Calculated properties

HSE06 predicts that ScNb₂O₆ [P2₁/c, #14] has a D(E) averaged from about 0.4 eV below to about 0.4 eV above EF of 0.249 states/eV per atom.
r2SCAN+rVV10 gives VMo2PtTe8 [P2/m] a D(E) averaged from about 0.4 eV below to about 0.4 eV above EF of 0.501 states/eV per atom, a spin polarization near the Fermi level of 16.25 % and a highest spin moment of any atom of 1.875 Bohr magnetons.
r²SCAN predicts that Ag6AsPTe8 [Pm] has a D(E) averaged from about 0.4 eV below to about 0.4 eV above EF of 0.210 states/eV per atom.
TM gives CsRbAg2Br6 [I-4m2] a D(E) averaged from about 0.4 eV below to about 0.4 eV above EF of 0.254 states/eV per atom.
HSE06+D3(BJ) predicts that TiSn₂NbSe₈ [P3m1, #156] ((0001) in-plane biaxial strain of -1%) has a D(E) averaged from about 0.4 eV below to about 0.4 eV above EF of 0.190 states/eV per atom, a strain energy Es of 2.269 meV atom⁻¹ and an avg. in-plane stress (+ = tension) of -1.671 GPa.
r²SCAN predicts that FeCo₃Pd₄Ni₆ [Pm, #6] has a D(E) averaged from about 0.4 eV below to about 0.4 eV above EF of 0.954 states/eV per atom, a spin polarization near the Fermi level of -68.94 % and a highest spin moment of any atom of 3.194 Bohr magnetons.
GAM predicts that Ti2PtAl3 [P63/mmc] has a D(E) averaged from about 0.4 eV below to about 0.4 eV above EF of 0.980 states/eV per atom and a highest spin moment of any atom of 0.000 Bohr magnetons.
PBEsol+SOC predicts that Mg₂In₃MnS₈ [R3̄m, #166] (under 1.5 GPa) has a D(E) averaged from about 0.4 eV below to about 0.4 eV above EF of 0.152 states/eV per atom, a highest spin moment of any atom of 3.714 Bohr magnetons and a maximum absolute local orbital moment of 0.000 Bohr magnetons.
PBEsol gives Ta3Mn5Co3Zn [P3m1] a D(E) averaged from about 0.4 eV below to about 0.4 eV above EF of 1.148 states/eV per atom, a spin polarization near the Fermi level of -3.14 % and a highest spin moment of any atom of 0.633 Bohr magnetons.
r²SCAN predicts that DyNiSb [P4₂/mmc, #131] has a D(E) averaged from about 0.4 eV below to about 0.4 eV above EF of 0.975 states/eV per atom, a spin polarization near the Fermi level of -47.07 % and a highest spin moment of any atom of 4.759 Bohr magnetons.
r²SCAN predicts that MgMnSn [P4/nmm] (no spin) has a D(E) averaged from about 0.4 eV below to about 0.4 eV above EF of 1.141 states/eV per atom.
PBEsol predicts that Zr₅TaRu₈Ga₂ [P2/m, #10] ((100) in-plane biaxial strain of +1.6%) has a D(E) averaged from about 0.4 eV below to about 0.4 eV above EF of 0.305 states/eV per atom, a strain energy Es of 8.195 meV atom⁻¹ and an avg. in-plane stress (+ = tension) of 5.112 GPa.